According to a dielectric-dependent hybrid+SOC, KTaO3/Sr0.5Pb0.5Zr0.75Ge0.25O3 on SrSnO3(001) has a valence band step from Sr0.5Pb0.5Zr0.75Ge0.25O3 to KTaO3 of -0.859 eV, a theoretical band gap of KTaO3 of 3.66 eV and a theoretical band gap of Sr0.5Pb0.5Zr0.75Ge0.25O3 of 4.15 eV.
At the HSE06+SOC level, the GeSn (12.5% Sn)/Si0.21875Ge0.6875Sn0.09375 interface, pseudomorphic on Si0.5Ge0.5(001) shows a valence band step from Si0.21875Ge0.6875Sn0.09375 to Ge0.875Sn0.125 of 0.250 eV and a theoretical band gap of Si0.21875Ge0.6875Sn0.09375 of 0.531 eV.
At the HSE06+SOC level, the zinc oxide/MgZnO (37.5% Mg) interface, pseudomorphic on GaN(10−10) (remark: this method failed a lab check: barrier for holes) shows a valence band step from Mg0.375Zn0.625O to ZnO of 0.374 eV.
According to a dielectric-dependent hybrid+SOC, the β-(Al0.125Ga0.875)2O3/β-Al0.5In0.25Ga1.25O3 interface, pseudomorphic on β-(Al0.125Ga0.875)2O3(001) (remark: this method failed a lab check: barrier for holes) has a valence band step from β-Al0.5In0.25Ga1.25O3 to β-(Al0.125Ga0.875)2O3 of -0.0758 eV.
At the a dielectric-dependent hybrid+SOC level, the Ca0.5Pb0.5Zr0.75Sn0.25O3/Ba0.5Sr0.5HfO3 interface, pseudomorphic on SrHf0.75Ti0.25O3(001) shows a valence band step from Ba0.5Sr0.5HfO3 to Ca0.5Pb0.5Zr0.75Sn0.25O3 of 1.39 eV, a theoretical band gap of Ca0.5Pb0.5Zr0.75Sn0.25O3 of 4.42 eV and a theoretical band gap of Ba0.5Sr0.5HfO3 of 6.00 eV.
According to a dielectric-dependent hybrid+SOC, the β-(Al0.625Ga0.375)2O3/β-Ga2O3 interface, pseudomorphic on β-AlGaO3(−201) (remark: this method failed a lab check: barrier for holes) has a valence band step from β-Ga2O3 to β-(Al0.625Ga0.375)2O3 of -0.322 eV.
At the HSE06+SOC level, the gallium nitride/AlGaN (31.25% Al) interface, pseudomorphic on GaN(0001) (remark: this method failed a lab check: barrier for holes) shows a valence band step from Al0.3125Ga0.6875N to GaN of 0.241 eV.
According to a dielectric-dependent hybrid+SOC, the Ba0.5Sr0.5Zr0.25Sn0.75O3/strontium stannate interface, pseudomorphic on KNbO3(001) has a valence band step from SrSnO3 to Ba0.5Sr0.5Zr0.25Sn0.75O3 of 0.102 eV, a theoretical band gap of Ba0.5Sr0.5Zr0.25Sn0.75O3 of 5.29 eV and a theoretical band gap of SrSnO3 of 4.49 eV.
According to HSE06+SOC, the Hg0.25Mg0.75S0.875Te0.125/GaPSb (62.5% Sb) interface, pseudomorphic on InP(110) has a valence band step from GaP0.375Sb0.625 to Hg0.25Mg0.75S0.875Te0.125 of -1.52 eV, a theoretical band gap of Hg0.25Mg0.75S0.875Te0.125 of 2.18 eV and a theoretical band gap of GaP0.375Sb0.625 of 0.940 eV.
According to HSE06+SOC, the zinc oxide/Mg0.125Cd0.0625Zn0.8125O interface, pseudomorphic on ZnO(0001) (remark: this method failed a lab check: barrier for holes) has a valence band step from Mg0.125Cd0.0625Zn0.8125O to ZnO of 0.0617 eV.
According to a dielectric-dependent hybrid+SOC, the La0.5Bi0.5ScO3/Ba0.5Sr0.5Hf0.25Sn0.75O3 interface, pseudomorphic on Ba0.5Sr0.5Hf0.25Sn0.75O3(001) has a valence band step from Ba0.5Sr0.5Hf0.25Sn0.75O3 to La0.5Bi0.5ScO3 of 1.47 eV, a theoretical band gap of La0.5Bi0.5ScO3 of 3.86 eV and a theoretical band gap of Ba0.5Sr0.5Hf0.25Sn0.75O3 of 4.96 eV.
At the HSE06+SOC level, Al0.125Ga0.875N/In0.1875Al0.6875Ga0.125N on GaN(0001) (remark: this method failed a lab check: barrier for holes) shows a valence band step from In0.1875Al0.6875Ga0.125N to Al0.125Ga0.875N of 0.222 eV.
According to HSE06+SOC, the AlGaN (81.25% Al)/InAlN (6.25% In) interface, pseudomorphic on AlN(10−10) (remark: this method failed a lab check: barrier for holes) has a valence band step from In0.0625Al0.9375N to Al0.8125Ga0.1875N of 0.0172 eV.
At the a dielectric-dependent hybrid+SOC level, β-Al0.25Ga1.75O3/β-Ga2O3 on β-Al0.25Ga1.75O3(−201) (remark: this method failed a lab check: barrier for holes) shows a valence band step from β-Ga2O3 to β-Al0.25Ga1.75O3 of 0.00447 eV.
At the a dielectric-dependent hybrid+SOC level, the BaHf0.75Ti0.25O3/barium stannate interface, pseudomorphic on BaSn0.75Ge0.25O3(001) shows a valence band step from BaSnO3 to BaHf0.75Ti0.25O3 of 0.271 eV, a theoretical band gap of BaHf0.75Ti0.25O3 of 4.50 eV and a theoretical band gap of BaSnO3 of 3.30 eV.
According to a dielectric-dependent hybrid+SOC, the potassium tantalate/La0.5Y0.5ScO3 interface, pseudomorphic on LaScO3(001) has a valence band step from La0.5Y0.5ScO3 to KTaO3 of 0.0552 eV, a theoretical band gap of KTaO3 of 3.65 eV and a theoretical band gap of La0.5Y0.5ScO3 of 6.18 eV.